Computed values

Compound  Case  Method  Remark  Result
a-HfO<sub>2</sub>/1L-WS<sub>2</sub> heterostructure  S atom (bonded to 3 W at 2.36 to 2.38 Å; 3.2 Å from the defect's centre; 1.4 Å into the monolayer WS2 from the other interface) at an S vacancy (charge -1; spin moment 1 μB; 1.5 Å into the monolayer WS2 from the interface) in a stack  HSE06 ΔSCF on HSE06+D3(BJ) geometries  atoms' shifts narrowly missed their lab check; one small model of the interface; the mean of any spin-split line  S 2p core-level binding-energy shift relative to the mean line inside the defect-free monolayer WS<sub>2</sub> -0.65 eV
monoclinic HfO<sub>2</sub>  nearest-neighbor S<sub>O</sub>–Ba<sub>Hf</sub> pair, charge -2, on the O site with 3 Hf at 2.04 to 2.14 Å, atom: S with 4 Hf at 2.40 to 3.22 Å, 9 O at 2.63 to 3.07 Å and 1 Ba at 2.87 Å, part of the defect  HSE06 ΔSCF on r2SCAN geometries  such values missed their lab check, which had only other elements  S 2p XPS chemical shift vs. S on the O site (q = 0) -0.63 eV
4H-SiC  nearest-neighbor S<sub>C</sub>–S<sub>C</sub> pair, 4H polytype, charge 0, on the C site with 4 Si at 1.89 Å and the C site with 4 Si at 1.88 to 1.90 Å, atom: S with 4 Si at 2.17 to 2.54 Å, part of the defect  HSE06 ΔSCF on r2SCAN geometries  such values missed their lab check, which had only other elements  S 2p XPS chemical shift vs. S on the C site (q = +2) -1.54 eV
cubic ZnS  Cl<sub>S</sub> center, charge +1, atom: S with 4 Zn at 2.29 to 2.36 Å, 3.8 Å from the defect  PBEsol ΔSCF on r2SCAN geometries  such values missed their lab check, which had only other elements  S 2p core-level binding energy shift from the defect-free crystal 0.43 eV